Calculated properties

When TiW (P2₁/m, no. 11) (+0.5% biaxial strain in the (001) plane) is calculated with DFT (r2SCAN), the lowest zone-centre optic mode frequency (negative when imaginary) is 134.7 cm⁻¹. We ran PET-OMAD-S (machine-learned potential) on Al₄N₃P (P-43m, no. 215) and found that its lowest zone-centre optic mode frequency (negative when imaginary) is 212.8 cm⁻¹. When GaAlNP (R3m) (at 10 GPa) is calculated with PET-MAD-S 1.6 (machine-learned potential), the lowest zone-centre optic mode frequency (negative when imaginary) is 120.1 cm⁻¹. We ran PET-OMat-S (machine-learned potential) on L12-ordered AgAu₃ and found that its lowest zone-centre optic mode frequency (negative when imaginary) is 77.88 cm⁻¹. When Ga4P2AsSb (Cm) is calculated with PET-OMat-S (machine-learned potential), the lowest zone-centre optic mode frequency (negative when imaginary) is 50.67 cm⁻¹. When ordered AlAs₀.₂₅Sb₀.₇₅ (R3m, no. 160) (+3% biaxial strain in the (0001) plane) is calculated with DFT (r2SCAN), the lowest zone-centre optic mode frequency (negative when imaginary) is 47.07 cm⁻¹. When AgCuAl₄ (I422, no. 97) is calculated with MACE-MPA-0 (machine-learned potential), the lowest zone-centre optic mode frequency (negative when imaginary) is 96.03 cm⁻¹. When ordered HgSe₀.₄Te₀.₆ (I-4m2, no. 119) is calculated with DFT (PBE), the lowest zone-centre optic mode frequency (negative when imaginary) is 14.95 cm⁻¹.